DFT results

When BaTiO3 (P4mm) is measured, the electron mass is 6.5 m_e (n-type).
Q: What does GGA-PBEsol give for tetragonal perovskite barium metatitanate (under biaxial strain of +1.5% in the (100) plane)?
A: The electron effective mass is 0.62 electron masses.

Task: estimate the GGA-PBE result for alpha-anhydrous cadmium sulfate (space group Pmn21, #31) (under biaxial strain of +1% in the (100) plane).
Answer: electron effective mass 0.43 electron masses

Q: What does GGA-PBEsol give for SnSrTi2O6 (tin strontium titanium oxide) (space group P4mm, #99) (remark: doubtful)?
A: The electron effective mass is 0.70 electron masses.

Task: estimate the r2SCAN meta-GGA result for ScAlN2 (space group P4/mmm) (+1.6% biaxial strain in the (110) plane, other dimensions held).
Answer: electron effective mass 0.29 electron masses